Simulation summary

crystal & symmetry & theory & result \\
\hline
YRhAl & Pnma & r²SCAN & mean Bader charge (Y) 1.62 e; mean Bader charge (Rh) -2.81 e; mean Bader charge (Al) 1.18 e \\
CuTaO3 & Pnma & r²SCAN & cohesive energy with spin-orbit coupling 6.20 eV/atom \\
monoclinic Cs$_{2}$NaLi$_{3}$Sb$_{2}$ & Pm & r²SCAN+rVV10 & electron density of states mass 0.26 m_e; effective density of conduction states at 300 K 3.3e+18 per cm³; distance to the next conduction band 0.42 eV; hole mass 0.57 m_e; hole density of states mass 1.3 m_e; effective density of valence states at 300 K 3.8e+19 per cm³ \\
orthorhombic SrLa$_{3}$Co$_{2}$Ti$_{2}$O$_{12}$ & C222 & r²SCAN+U & quadrupole coupling size (Co) 115 MHz; highest NQR line (Co) 22.4 MHz; field gradient Vzz (Ti) -0.68 ×10²¹ V/m²; field gradient's asymmetry (Ti) 0.19; quadrupole coupling size (Ti) 4.09 MHz; highest NQR line (Ti) 0.873 MHz \\
MoPt4 & I4/m & r²SCAN & elastic constant (C11) 422 GPa; elastic constant (C12) 203 GPa; elastic constant (C13) 227 GPa; elastic constant (C33) 411 GPa; elastic constant (C44) 148 GPa; elastic constant (C66) 110 GPa \\
trigonal KRaCuF$_{6}$ & P312 & r²SCAN & energy of formation -2.8 eV per atom \\
tetragonal EuOBr & P4/nmm & r²SCAN+rVV10 & log moment slope with log volume 0.01; hydrostatic bulk modulus 24.2 GPa \\
La3CuAl2O9 & P-3m1 & r²SCAN & mean Bader charge (La) 2.16 e; mean Bader charge (Cu) 1.49 e; mean Bader charge (Al) 2.59 e; mean Bader charge (O) -1.46 e \\